Calculated properties

Cu3Al2(10-11) slab in No. 166, film thickness 4.7 Å by DFT (r2SCAN) => workfunction 4.31 eV
TiMoReS6, neutral Mo antisite on the S site (next to 1 Re and 2 Ti) in a sheet, simulation box of 27 atoms by r2SCAN+SOC (remark: doubtful) => workfunction 4.88 eV
Ni5AlS2 in No. 139 by mBEEF => density of states N(E) averaged over approximately E_F ± 0.4 eV 0.502 states/eV per atom
BaAg2F12 in P-4m2 by HSE06+D3 => density 3.715 g/cc, average nearest-neighbor distance ⟨d_NN⟩ 1.939 angstrom, lattice parameter a 6.200 angstrom, cell length c 6.757 angstrom, mean separation ⟨d⟩ between silver and its 6 closest neighbors 1.881 angstrom